Simulation summary

| crystal | space group | functional | result |
|---|---|---|---|
| triclinic C13H10N4O | P-1 | r²SCAN+rVV10 | density-of-states mass of conduction electrons 4.0 mₑ; conduction band effective density of states N_c at 300 K 2e+20 cm⁻³; CB1–CB2 separation 0.11 eV; valence band DOS mass 18 mₑ; effective valence band density of states (300 K) 1.9e+21 cm⁻³; ΔE(VB1–VB2) 0.01 eV |
| monoclinic Mn3O2(BO3) | P2/m | r²SCAN+U | density-of-states mass of conduction electrons 0.87 mₑ; conduction band effective density of states N_c at 300 K 2e+19 cm⁻³; spacing of the two lowest conduction bands in the spin channel of the CBM 0.88 eV; hole effective mass m_p* 12 mₑ; valence band DOS mass 12 mₑ; effective valence band density of states (300 K) 1e+21 cm⁻³ |
| monoclinic C11H9F2NO3 | P21 | r²SCAN+rVV10 | density-of-states mass of conduction electrons 11 mₑ; conduction band effective density of states N_c at 300 K 8.6e+20 cm⁻³; CB1–CB2 separation 0.00 eV; hole effective mass m_p* 24 mₑ; valence band DOS mass 18 mₑ; effective valence band density of states (300 K) 2e+21 cm⁻³ |
| cubic TiAuIn | F-43m | r2SCAN | density-of-states mass of conduction electrons 1.8 mₑ; conduction band effective density of states N_c at 300 K 6e+19 cm⁻³; CB1–CB2 separation 0.34 eV; hole effective mass m_p* 1.7 mₑ; valence band DOS mass 6.4 mₑ; effective valence band density of states (300 K) 4e+20 cm⁻³ |
| Hf(SeO3)2 | R3 | r²SCAN+rVV10 | density-of-states mass of conduction electrons 5.5 mₑ; conduction band effective density of states N_c at 300 K 3.2e+20 cm⁻³; CB1–CB2 separation 0.31 eV; hole effective mass m_p* 1.5 mₑ; valence band DOS mass 1.5 mₑ; effective valence band density of states (300 K) 4.5e+19 cm⁻³ |
| BaB4O7 | Pmn21 | r2SCAN | density-of-states mass of conduction electrons 2.2 mₑ; conduction band effective density of states N_c at 300 K 8.2e+19 cm⁻³; CB1–CB2 separation 0.08 eV; hole effective mass m_p* 5.1 mₑ; valence band DOS mass 11 mₑ; effective valence band density of states (300 K) 9.2e+20 cm⁻³ |
| trigonal KHgAlF6 | P-31c | r2SCAN | density-of-states mass of conduction electrons 0.86 mₑ; conduction band effective density of states N_c at 300 K 2e+19 cm⁻³; CB1–CB2 separation 0.32 eV; hole effective mass m_p* 14 mₑ; valence band DOS mass 21 mₑ; effective valence band density of states (300 K) 2.4e+21 cm⁻³ |
| rhombohedral Ba2MgB6O12 | R-3 | r2SCAN | density-of-states mass of conduction electrons 0.56 mₑ; conduction band effective density of states N_c at 300 K 1.1e+19 cm⁻³; CB1–CB2 separation 0.83 eV; hole effective mass m_p* 3.2 mₑ; valence band DOS mass 10 mₑ; effective valence band density of states (300 K) 7.9e+20 cm⁻³ |
| tetragonal Ba4As2S | I-42d | r²SCAN+rVV10 | density-of-states mass of conduction electrons 0.99 mₑ; conduction band effective density of states N_c at 300 K 2.5e+19 cm⁻³; CB1–CB2 separation 0.00 eV; hole effective mass m_p* 0.98 mₑ; valence band DOS mass 2.7 mₑ; effective valence band density of states (300 K) 1.1e+20 cm⁻³ |
| rhombohedral KLi2Cu3As2 | R-3m | r2SCAN | density-of-states mass of conduction electrons 0.34 mₑ; conduction band effective density of states N_c at 300 K 5e+18 cm⁻³; CB1–CB2 separation 0.59 eV; hole effective mass m_p* 0.37 mₑ; valence band DOS mass 0.68 mₑ; effective valence band density of states (300 K) 1.4e+19 cm⁻³ |
| orthorhombic Ga(SeH)Se | Pna21 | r2SCAN | density-of-states mass of conduction electrons 0.40 mₑ; conduction band effective density of states N_c at 300 K 6.4e+18 cm⁻³; CB1–CB2 separation 0.00 eV; hole effective mass m_p* 0.95 mₑ; valence band DOS mass 1.3 mₑ; effective valence band density of states (300 K) 3.8e+19 cm⁻³ |
| monoclinic C11H14N2O5 | P21 | r²SCAN+rVV10 | density-of-states mass of conduction electrons 5.4 mₑ; conduction band effective density of states N_c at 300 K 3.2e+20 cm⁻³; CB1–CB2 separation 0.00 eV; valence band DOS mass 17 mₑ; effective valence band density of states (300 K) 1.7e+21 cm⁻³; ΔE(VB1–VB2) 0.00 eV |
| triclinic C16H26O2S2 | P-1 | r²SCAN+rVV10 | density-of-states mass of conduction electrons 3.3 mₑ; conduction band effective density of states N_c at 300 K 1.5e+20 cm⁻³; CB1–CB2 separation 0.27 eV; hole effective mass m_p* 14 mₑ; valence band DOS mass 9.9 mₑ; effective valence band density of states (300 K) 7.8e+20 cm⁻³ |
| orthorhombic FrGd2CuS4 | Cmcm | r²SCAN+rVV10 | density-of-states mass of conduction electrons 0.93 mₑ; conduction band effective density of states N_c at 300 K 2.2e+19 cm⁻³; spacing of the two lowest conduction bands in the spin channel of the CBM 0.00 eV; hole effective mass m_p* 2.1 mₑ; valence band DOS mass 3.2 mₑ; effective valence band density of states (300 K) 1.5e+20 cm⁻³ |
| Cs2BeO2 | C2/m | r2SCAN | density-of-states mass of conduction electrons 0.43 mₑ; conduction band effective density of states N_c at 300 K 7.1e+18 cm⁻³; CB1–CB2 separation 1.55 eV; hole effective mass m_p* 6.4 mₑ; valence band DOS mass 5.9 mₑ; effective valence band density of states (300 K) 3.6e+20 cm⁻³ |
| hexagonal RbCd(CO3)F | P-6c2 | r2SCAN | density-of-states mass of conduction electrons 0.57 mₑ; conduction band effective density of states N_c at 300 K 1.1e+19 cm⁻³; CB1–CB2 separation 1.54 eV; hole effective mass m_p* 7.6 mₑ; valence band DOS mass 28 mₑ; effective valence band density of states (300 K) 3.7e+21 cm⁻³ |
| triclinic KZn(HPO4)(H2PO4)·H2O | P-1 | r2SCAN | density-of-states mass of conduction electrons 0.53 mₑ; conduction band effective density of states N_c at 300 K 9.7e+18 cm⁻³; CB1–CB2 separation 2.38 eV; hole effective mass m_p* 13 mₑ; valence band DOS mass 11 mₑ; effective valence band density of states (300 K) 9.6e+20 cm⁻³ |
| trigonal RbSrVBr6 | P-31c | r²SCAN+U+rVV10 | density-of-states mass of conduction electrons 3.5 mₑ; conduction band effective density of states N_c at 300 K 1.7e+20 cm⁻³; spacing of the two lowest conduction bands in the spin channel of the CBM 0.00 eV; exchange splitting between the conduction band minima of the two spin channels 1.26 eV; hole effective mass m_p* 15 mₑ; valence band DOS mass 8.9 mₑ |
| monoclinic TlCd2InCl8 | C2/m | r²SCAN+rVV10 | density-of-states mass of conduction electrons 0.76 mₑ; conduction band effective density of states N_c at 300 K 1.7e+19 cm⁻³; CB1–CB2 separation 1.46 eV; hole effective mass m_p* 1.2 mₑ; valence band DOS mass 4.5 mₑ; effective valence band density of states (300 K) 2.4e+20 cm⁻³ |
| LiGeSbO5 | C2/c | r2SCAN | density-of-states mass of conduction electrons 0.42 mₑ; conduction band effective density of states N_c at 300 K 6.7e+18 cm⁻³; CB1–CB2 separation 2.76 eV; hole effective mass m_p* 3.2 mₑ; valence band DOS mass 3.4 mₑ; effective valence band density of states (300 K) 1.6e+20 cm⁻³ |
| orthorhombic BaSrGeO4 | P212121 | r2SCAN | density-of-states mass of conduction electrons 0.41 mₑ; conduction band effective density of states N_c at 300 K 6.6e+18 cm⁻³; CB1–CB2 separation 0.95 eV; hole effective mass m_p* 5.8 mₑ; valence band DOS mass 8.5 mₑ; effective valence band density of states (300 K) 6.2e+20 cm⁻³ |
| monoclinic Co(H2PO4)2·2H2O | P21/c | r²SCAN+U+rVV10 | density-of-states mass of conduction electrons 32 mₑ; conduction band effective density of states N_c at 300 K 4.6e+21 cm⁻³; spacing of the two lowest conduction bands in the spin channel of the CBM 0.93 eV; hole effective mass m_p* 20 mₑ; in-plane hole effective mass 18 mₑ; valence band DOS mass 14 mₑ |
| rhombohedral NaNb3Cl8 | R-3m | r2SCAN | density-of-states mass of conduction electrons 19 mₑ; conduction band effective density of states N_c at 300 K 2.1e+21 cm⁻³; spacing of the two lowest conduction bands in the spin channel of the CBM 0.04 eV; hole effective mass m_p* 4.6 mₑ; valence band DOS mass 3.4 mₑ; effective valence band density of states (300 K) 1.6e+20 cm⁻³ |
| tetragonal K4VCl6 | P4/mnc | r²SCAN+U+rVV10 | density-of-states mass of conduction electrons 15 mₑ; conduction band effective density of states N_c at 300 K 1.5e+21 cm⁻³; spacing of the two lowest conduction bands in the spin channel of the CBM 0.07 eV; valence band DOS mass 24 mₑ; effective valence band density of states (300 K) 3e+21 cm⁻³; VB1–VB2 splitting in the spin channel of the VBM 0.00 eV |